Q: What does hybrid DFT (HSE06) give for O_i near the SiO2/4H-SiC(1-100) interface (5.5 Å into the 4H-SiC from interface 2, bonded to 1 C + 1 Si at charge 0, bonded to 4 Si at charge -2) (remark: one site in one model; its depth differs with its charge; this method missed its lab check)?
A: The E(0/-2) − E_V in terms of the 4H-SiC valence band edge is 2.54 eV, the E_CBM − ε(0/-2) in 4H-SiC is 0.59 eV, the 0/-2 CTL referenced to the VBM of amorphous SiO2 is 5.03 eV and the (0/-2) charge transition level below the CBM of amorphous SiO2 is 2.44 eV.